DFT results

missing O atom with N added, near the boundary of amorphous SiO2 on amorphous InGaZnO4 (6.4 Å into the amorphous InGaZnO4 from interface 1) was studied in HSE06 hybrid DFT (remark: one site in one model; the defect moves or rebonds away from this site; includes a wider rearrangement of the stack; an unsure charge correction; this method missed its lab check), where its transition level above valence band of amorphous InGaZnO4 (+5/+4) equals 1.61 eV.
a Ga vacancy with added H near the interface of amorphous HfO2 on amorphous InGaZnO4 (1.0 Å into the amorphous InGaZnO4 from interface 1) was studied in TASK (remark: one site in one model; a metastable level in HSE06; the glass itself may hold the carrier; includes a wider rearrangement of the stack; an unsure charge correction; a broken-symmetry spin state; the same calculation in HSE06 missed its lab check), where its transition level above valence band of amorphous InGaZnO4 (+4/+3) equals 0.22 eV.
Within r2SCAN meta-GGA, a near-interface O vacancy with added SH, for a-Al2O3 on a-InGaZnO4 (0.2 Å into the amorphous InGaZnO4 from interface 1) (remark: one site in one model; a metastable level in HSE06; the glass itself may hold the carrier; the passivant doesn't stay bonded at the defect; an unsure charge correction; its depth differs with its charge; the same calculation in HSE06 missed its lab check) is found to have a transition level above valence band of amorphous InGaZnO4 (+5/+4) of 1.36 eV and a transition level above valence band of amorphous InGaZnO4 (+4/+3) of 0.35 eV.